Within r2SCAN+rVV10, trigonal Nb₂VTe₂Se₄ (No. 156) is found to have a magnetization M of 0.1 μB per atom.
Within r2SCAN+rVV10, monoclinic TlCuMnTe₂Se (No. 11) is found to have a magnetization M of 0.6 μB per atom.
tetragonal SrOs₂F₁₁ (No. 140) was studied in r²SCAN, where its magnetization M equals 0.4 μB per atom.
Ba3CuPu2O9 (C2/m) was studied in r²SCAN, where its magnetization M equals 0.0 μB per atom.
Within r²SCAN, Y8Pd2Ag (C2/m) is found to have a magnetization M of 0.0 μB per atom.
triclinic Mg₂MnTaO₆ (No. 1) was studied in r2SCAN+U, where its magnetization M equals 0.4 μB per atom.
Within r2SCAN+U, TlInNpBr6 (P42nm) is found to have a magnetization M of 0.0 μB per atom.
trigonal TiNbC (No. 156) was studied in r²SCAN, where its magnetization M equals 0.2 μB per atom.
tetragonal Mg₂Ru₂Sn (No. 127) was studied in r²SCAN, where its magnetization M equals 0.1 μB per atom.
Within r2SCAN+U+rVV10, KYCrCl6 (C2/c) is found to have a magnetization M of 0.4 μB per atom.
monoclinic BaFe₄Ti₂O₁₁ (No. 15) was studied in r2SCAN+U, where its magnetization M equals 0.0 μB per atom.
triclinic Sc₃TaMn₈ (No. 1) was studied in r²SCAN, where its magnetization M equals 0.0 μB per atom.
Sc6NbAl3 (P21/m) was studied in r²SCAN, where its magnetization M equals 0.1 μB per atom.
Within r²SCAN, cubic Co₃CrSe₄ (No. 215) is found to have a magnetization M of 0.0 μB per atom.
Within r²SCAN, Ni2Pt6Zn (P42/mnm) is found to have a magnetization M of 0.3 μB per atom.
monoclinic Ca₂Ce₃PuN₆ (No. 12) was studied in r²SCAN, where its magnetization M equals 0.5 μB per atom.
monoclinic Hf₄Co₂In₅ (No. 10) was studied in r²SCAN, where its magnetization M equals 0.0 μB per atom.
Within r²SCAN, cubic ScTaCoRu (No. 216) is found to have a magnetization M of 0.3 μB per atom.
tetragonal PuSi₂ (No. 141) was studied in r²SCAN, where its magnetization M equals 0.0 μB per atom.
monoclinic Ti₅Nb₅Mo₂ (No. 12) was studied in r²SCAN, where its magnetization M equals 0.0 μB per atom.
Ca2MnRuO6 (P21/c) was studied in r2SCAN+U, where its magnetization M equals 0.1 μB per atom.
Ce2ZrS5 (Pnma) was studied in r²SCAN, where its magnetization M equals 0.2 μB per atom.
KAgPuCl6 (P-31c) was studied in r2SCAN+U, where its magnetization M equals 0.4 μB per atom.
rhombohedral CsKNi₂Cl₈ (No. 148) was studied in r2SCAN+U+rVV10, where its magnetization M equals 0.0 μB per atom.